1. HgBiCsCl6 [P312]: r²SCAN+rVV10 hole effective mass in the ab plane 36 mₑ, hole effective mass along [001] 22 mₑ
2. CuSO4 [C2/c]: r2SCAN meta-GGA effective hole mass parallel to b 4.5 mₑ, hole effective mass along [001] 6.0 mₑ, hole effective mass perpendicular to the bc plane 13 mₑ
3. BiLiNa2 [P6_3/mmc]: r²SCAN+rVV10 hole effective mass in the ab plane 0.58 mₑ, hole effective mass along [001] 7.7 mₑ
4. BaGa4Se7 (BGSe) [Pc]: r²SCAN+rVV10 valence-band hole effective mass at an angle of 7° to a 0.41 mₑ, hole mass 7° off the ab-plane normal 2.6 mₑ, effective hole mass parallel to b 3.5 mₑ
5. MgP4O11 [P21/c]: r2SCAN meta-GGA hole eff. mass (a direction) 1.9 mₑ
6. TlHSeO3 [P-1]: r2SCAN meta-GGA hole effective mass at 7° from the c axis 0.93 mₑ, hole mass m_h at 21 degrees from [111] 2.4 mₑ, hole mass m_h at 19 degrees from [1−10] 4.5 mₑ
7. AcLa3O4Cl4 [Pmm2]: r2SCAN meta-GGA hole eff. mass (a direction) 2.1 mₑ, effective hole mass parallel to b 2.2 mₑ, hole effective mass along [001] 4.0 mₑ
8. Sn3MgBr2Cl6 [C2/m]: r²SCAN+rVV10 hole effective mass at 17° from the c axis 0.96 mₑ, effective hole mass parallel to b 1.5 mₑ, hole effective mass m_h* at 17° from the (100) normal 1.6 mₑ